LiZn<sub>2</sub>AlSe<sub>4</sub> (I-42m, No. 121) | HISS (remark: without LO-TO splitting) | highest Γ-point phonon frequency 378 cm⁻¹
SrCaMg<sub>4</sub>Ga<sub>2</sub>Sn<sub>2</sub> (Amm2, No. 38) | DFT-r2SCAN (remark: without LO-TO splitting) | highest Γ-point phonon frequency 269 cm⁻¹
RuAuZn<sub>2</sub> (P4/mmm, No. 123) | r²SCAN+SOC | cell volume per atom 14 Å3/atom
PdPt2Bi2 (R-3m), +2% biaxial strain in the (0001) plane | OFR2 | average DOS within approximately ±0.2 eV of the Fermi level 0.447 states/eV per atom | elastic strain energy 8.422 meV atom⁻¹ | mean biaxial stress (tension positive) 3.114 GPa